Simulation summary

| formula | symmetry | system | theory | result | observed |
|---|---|---|---|---|---|
| rock-salt SrTe | Fm-3m | -1.2% biaxial strain in the (111) plane | r²SCAN | mean electronic relative permittivity 5.495; long-wavelength refractive index (mean over directions) 2.344; birefringence (extraordinary less ordinary index) 0.008 | unstrained SrTe (Fm-3m): refractive index = 2.408 (at 589 nm) |
| NiCu | P-6m2 | - | PBE | density 8.973 g/cm³; mean distance to the nearest neighbour 2.505 Å; lattice constant a 2.505 Å; lattice constant c 4.163 Å; mean distance from the Ni site to its 12 nearest neighbours 2.520 Å | - |
| Li3As | P6/mmm | - | GLLB-SC | hole mass (harmonic mean over directions) 0.664 m_e | - |
| HfSnO4 | Cmmm | +0.5% uniaxial strain along [001] | PBE | volume 13 Å³ per atom | - |